Simulation summary

formula	space group	case	functional	remark	result
Cs5CuAs2	R-3m	(10-10) surface, 5.3 Å film	BEEF-vdW	-	WF 2.0 eV
CoNiPtCu4	C2/c	-	r2SCAN	-	average DOS within approximately ±0.4 eV of the Fermi level 0.655 states/eV per atom; spin polarization near the Fermi level -48.45 %; maximum atom-resolved spin moment 2.035 μB
(10-10) SrMgAl4 surface	P6/mmm	thickness t = 8.0 Å	r2SCAN	-	E_surf 1.0 J m⁻²
MnFeGa12	Amm2	neutral Ga vacancy (next to 2 Fe and 9 Ga), 28-atom cell	r2SCAN	-	average displacement of first-nearest-neighbor atoms away from the defect site -0.096 Å; maximum atomic displacement in the host lattice 0.240 Å
Au7Ag6	R-3m	lead atom occupying a silver lattice site (PbAg) (16-fold site), 1 in every 24 substituted	r2SCAN	-	lattice parameter a 5.490 Å; c 28.05 Å; average distance from the dopant site to its 16 nearest neighbors 3.298 Å; volume change per atom 1.034 %
Cs3Li3Fe3AsS5	P-1	close pair	r2SCAN	-	total magnetic moment per cell 22 μB; maximum atom-resolved spin moment 3.394 μB; E(pair) − E(isolated defects) -0.498 eV
NiCu2Al4	I4/mmm	neutral copper monovacancy (VCu), supercell of 28 atoms	r2SCAN+rVV10	-	average DOS within approximately ±0.4 eV of the Fermi level 0.250 states/eV per atom
L10 NiPt	P4/mmm	Cd substituting for Pt, 6.25% Cd	r2SCAN	doubtful	spin polarization near the Fermi level -60.33 %; total magnetic moment per cell 18.96 μB; maximum atom-resolved spin moment 0.888 μB